## Li3SmDy2S6 in C2/m, no. 12
r2SCAN meta-GGA results
splitting of the top two valence bands: 0.09 eV

## BaSrAg2H6 in C2/c
r2SCAN meta-GGA results
splitting of the top two valence bands: 0.93 eV

## calcium magnesium silicide in P-62m, no. 189
r2SCAN meta-GGA results
splitting of the top two valence bands: 0.11 eV

## C14H12Fe2N2O6 in P2_1/c, no. 14
r2SCAN+rVV10 results
splitting of the top two valence bands: 0.00 eV

## IrSbS in Pbca, no. 61
r2SCAN meta-GGA results
splitting of the top two valence bands: 0.24 eV

## CuSnSbSe3 in P21/m
r2SCAN+rVV10 results
splitting of the top two valence bands: 0.28 eV

## TlGeClF2 in P2_1/m, no. 11
r2SCAN+rVV10 results
splitting of the top two valence bands: 0.02 eV

## LaBiSnO6 in P-31c, no. 163
r2SCAN meta-GGA results
splitting of the top two valence bands: 0.00 eV